First-principles data

When Zr2TiAg [P4/mmm, No. 123] is calculated with hybrid DFT (HSE06), the elastic stiffness c13 is 84.09 GPa, the elastic stiffness c33 is 152.8 GPa, the elastic stiffness c44 is 70.00 GPa, the νH is 0.276, the polycrystalline longitudinal sound velocity is 5.075 km s⁻¹ and the speed of sound (shear waves, polycrystal) is 2.823 km s⁻¹.

When LaZr3 [P-6m2, No. 187] is calculated with DFT (PBEsol), the elastic stiffness c13 is 45.34 GPa, the elastic stiffness c33 is 125.5 GPa, the elastic stiffness c44 is 13.01 GPa, the direction-averaged Drude plasma frequency is 3.833 eV, the ωp (basal plane) is 3.869 eV and the intraband plasma energy for polarisation parallel to the c axis is 3.759 eV.